Simulation summary

We ran LDA on GeSi7 in R3m, No. 160 ((0001) plane strained biaxially by -4.5%) and found that its relative change in the (0001) interplanar spacing is 2.369 %.

When In2TeSe in P-6m2, No. 187 ((0001) plane strained biaxially by +1.5%) is calculated with r²SCAN+D3(BJ), the relative change in the (0001) interplanar spacing is -1.024 %.

When ZnHgSSe in R3m, No. 160 ((0001) plane strained biaxially by +2%) is calculated with PBEsol, the relative change in the (0001) interplanar spacing is -1.534 %.

When Nb4S3Se5 in P3m1, No. 156 ((0001) plane strained biaxially by -1.5%) is calculated with PBE+D3(BJ), the relative change in the (0001) interplanar spacing is 0.568 %.

We ran PBE+D3(BJ) on Sb2Te3 in R-3m (+1.5% biaxial strain in the (0001) plane) and found that its relative change in the (0001) interplanar spacing is -1.599 %.

We ran PBE on AgYO2 in P6_3/mmc, No. 194 ((0001) plane strained biaxially by +1.2%) and found that its relative change in the (0001) interplanar spacing is -0.697 %.

When alpha-LiAlO2 in R-3m (+0.75% biaxial strain in the (0001) plane) is calculated with PBEsol, the relative change in the (0001) interplanar spacing is -0.186 %.

When MoSTe in R3m, No. 160 ((0001) plane strained biaxially by +1.2%) is calculated with PBE+D3(BJ), the relative change in the (0001) interplanar spacing is -0.757 %.

We ran PBE on Zn2SSe in P3m1 (-4.5% biaxial strain in the (0001) plane) and found that its relative change in the (0001) interplanar spacing is 2.684 %.

When PbZnSe2 in R-3m (-1.2% biaxial strain in the (0001) plane) is calculated with PBEsol, the relative change in the (0001) interplanar spacing is 1.165 %.

We ran PBEsol on ZnSiO3 in R32, No. 155 ((0001) plane strained biaxially by +2%) and found that its relative change in the (0001) interplanar spacing is -1.024 %.

We ran PBE on CuAl5Ir in P-6m2, No. 187 ((0001) plane strained biaxially by +1.5%) and found that its relative change in the (0001) interplanar spacing is -1.381 %.

When In6GaSb7 in R3m (-0.8% biaxial strain in the (0001) plane) is calculated with PBE, the relative change in the (0001) interplanar spacing is 0.451 %.

We ran r2SCAN on Ti2AlCuO6 in R3, No. 146 ((0001) plane strained biaxially by +2.4%) and found that its relative change in the (0001) interplanar spacing is -1.756 %.

When Al3Ga5Se8 in P3m1, No. 156 ((0001) plane strained biaxially by -2%) is calculated with r²SCAN+D3(BJ), the relative change in the (0001) interplanar spacing is 1.065 %.

When 4H-SnSe2 ((0001) plane strained biaxially by -1.5%) is calculated with PBE+D3(BJ), the relative change in the (0001) interplanar spacing is 1.397 %.